Calculations on a chlorine-for-selenium substitution (site 1 of 3) in trigonal Mg6S2Se3Te (P3m1, trigonal) (site fraction 1/12) with r²SCAN0 yield a calculated E_LUMO − E_HOMO of 0.000 eV.